{"compound": "AuLa(010)", "space_group": "Cmcm, orthorhombic", "system": "t_film = 22.7 Å", "method": "revPBE", "surface energy [J/m2]": 0.85}
{"compound": "NbTaY2O8", "space_group": "P2, monoclinic", "method": "r²SCAN", "volume [Å³/atom]": 12.3}
{"compound": "potassium aluminum molybdate(10-10)", "space_group": "P-3m1, trigonal", "system": "t_film = 9.7 Å", "method": "MS2", "ionization energy [eV]": 6.60}
{"compound": "Pt2GeSi", "space_group": "Pmn21, orthorhombic", "method": "PET-OMat-S (machine-learned potential)", "remark": "without LO-TO splitting", "top optical phonon [cm-1]": 384}
{"compound": "ThB12", "space_group": "Fm-3m", "system": "(001) surface, 11.3 Å film", "method": "r2SCAN+SOC", "surface energy [J/m2]": 3.63}
{"compound": "NiCoTiSi6", "space_group": "P3m1, trigonal", "method": "LDA", "density of states within about 0.4 eV of the Fermi level [states/eV per atom]": 0.285}
{"compound": "Ga2In3", "space_group": "I4/mmm, tetragonal", "method": "GGA-PBE", "energy of formation [eV/atom]": 0.02}
{"compound": "Sn2AuIrZr2", "space_group": "R3m, rhombohedral", "system": "neutral Sn-site vacancy (10-fold site), supercell size: 24 atoms", "method": "HSE", "calculated widest gap near the Fermi level [eV]": 0.516, "calculated gap between filled and empty levels [eV]": 0.083}
{"compound": "Ni3Co5Nb3", "space_group": "Cm, monoclinic", "method": "MACE-MPA-0 (machine-learned potential)", "energy of formation [eV/atom]": -0.14}
{"compound": "W2NbC2N", "space_group": "P3m1, trigonal", "system": "P incorporated on the N sublattice, site fraction 1/4", "method": "LDA", "density of states within about 0.4 eV of the Fermi level [states/eV per atom]": 0.197}
{"compound": "C54 titanium disilicide(001)", "system": "t_film = 8.5 Å", "method": "LDA", "work function [eV]": 3.94, "expt.": "TiSi2 (Fddd): work function 4 eV"}
{"compound": "beta-BaZn2As2", "space_group": "I4/mmm", "system": "neutral As-on-Zn antisite, 25-atom cell", "method": "GGA-PBE", "density of states within about 0.4 eV of the Fermi level [states/eV per atom]": 0.156}
{"compound": "In2Pt3(0001)", "space_group": "P63/mmc, hexagonal", "system": "t_film = 6.9 Å", "method": "GGA-PBEsol", "mean distance to the nearest neighbour [Å]": 2.700, "distance between the film's outermost nuclei [Å]": 4.672, "shortest distance between two atoms [Å]": 2.676}
{"compound": "Cs", "space_group": "Fm-3m", "system": "(110) surface, 16.1 Å film", "method": "GGA-PBEsol", "calculated band gap [eV]": 0.00, "expt.": "bulk Cs (phase not stated): band gap 0 eV (metallic, no gap)"}
{"compound": "rutile vanadium dioxide(100)", "system": "t_film = 11.5 Å", "method": "SevenNet-0 (machine-learned potential)", "surface energy [J/m2]": 0.64}
{"compound": "cesium hexachlorotellurate(111)", "space_group": "Fm-3m, cubic", "system": "t_film = 17.4 Å", "method": "HSE06@PBE", "electron affinity [eV]": 3.19}